First-principles data

AMSET (r2SCAN's bands fitted to HSE06's, with spin-orbit coupling) predicts that orthorhombic Rb$_2$PtTe$_2$ in Immm, #71 (temperature: 300, bands: hse06, carriers: holes, doping: 19) has an AMSET hole mobility along the second-best axis at 300 K of 8 cm² V⁻¹ s⁻¹, a ratio of POP to total scattering rate for holes in the pristine crystal at T = 300 K of 99 %, a 1/τ$_{POP}$ (holes, pure crystal, 300 K) of 155.9 per ps, an electrical conductivity σ computed with AMSET for 10¹⁹ cm⁻³ hole doping at 300 K of 43 S/cm and a S (AMSET, p = 10¹⁹ cm⁻³, T = 300 K) of 330 μV/K.

DFT (r2SCAN) predicts that KMgH3 in Pm-3m (temperature: 300, carriers: holes, doping: 19) has an AMSET hole mobility along the second-best axis at 300 K of 291 cm² V⁻¹ s⁻¹, a ratio of POP to total scattering rate for holes in the pristine crystal at T = 300 K of 98 %, a 1/τ$_{POP}$ (holes, pure crystal, 300 K) of 7.8 per ps, a hole drift mobility μ computed using AMSET at a carrier density of 10¹⁹ cm⁻³ and 300 K of 69 cm² V⁻¹ s⁻¹, an electrical conductivity σ computed with AMSET for 10¹⁹ cm⁻³ hole doping at 300 K of 110 S/cm and a maximum p-type thermoelectric figure of merit at 300 K (assumed κ$_L$) of 0.58.

DFT (r2SCAN) gives orthorhombic CuAlSeS in Pmm2, #25 (temperature: 300, carriers: holes, doping: 19) an AMSET hole mobility along the second-best axis at 300 K of 33 cm² V⁻¹ s⁻¹, a ratio of POP to total scattering rate for holes in the pristine crystal at T = 300 K of 95 %, a hole drift mobility μ computed using AMSET at a carrier density of 10¹⁹ cm⁻³ and 300 K of 29 cm² V⁻¹ s⁻¹, an electrical conductivity σ computed with AMSET for 10¹⁹ cm⁻³ hole doping at 300 K of 46 S/cm, a maximum p-type thermoelectric figure of merit at 300 K (assumed κ$_L$) of 0.28 and a hole deformation potential Ξ$_h$ of 1.3 eV.

DFT (r2SCAN) gives tetragonal NaLiS in P4/nmm, #129 (temperature: 300, carriers: holes, doping: 19) an AMSET hole mobility along the second-best axis at 300 K of 7 cm² V⁻¹ s⁻¹, a ratio of POP to total scattering rate for holes in the pristine crystal at T = 300 K of 96 %, a hole drift mobility μ computed using AMSET at a carrier density of 10¹⁹ cm⁻³ and 300 K of 7 cm² V⁻¹ s⁻¹, an electrical conductivity σ computed with AMSET for 10¹⁹ cm⁻³ hole doping at 300 K of 11 S/cm, a maximum p-type thermoelectric figure of merit at 300 K (assumed κ$_L$) of 0.45 and a hole deformation potential Ξ$_h$ of 2.6 eV.